1. CoCuAl (F$\bar{4}$3m), $\mathrm{Zn_{Cu}}$ center, 1 out of 8: r²SCAN (remark: doubtful) net spin magnetic moment per cell 12.78 μB
2. In$_{5}$AlP$_{4}$Sb$_{2}$ (Pmm2), neutral $\mathrm{Sb_{In}}$ center (next to 3 P and 1 Sb), 24-atom simulation cell: r²SCAN net spin magnetic moment per cell 0.000 μB, largest atomic spin magnetic moment 0.000 μB